DFT results

crystal & case & functional & remark & Gibbs energy barrier at 80 °C (largest rise from the reactants or any minimum reached first) [kJ/mol] & log10 of the Eyring rate per bond in s⁻¹ (80 °C, 1 mol/L of etchant) \\
\hline
aqueous Ge-Sn oxidation by CH3CO3H (GeSn cluster model: GeH3-SnH3) & extra explicit H2O: 3, etchant: 1 mol/L, mechanism: one-step oxidation & ωB97M-V/SMD//B3LYP-D4 & this method missed its lab check; the change with temperature is unreliable; B3LYP-D4 and ωB97M-V disagree, so the saddle may be misplaced; probably too high, as this functional overestimates saddles with a long O-O bond & 147.6 & -9.0 \\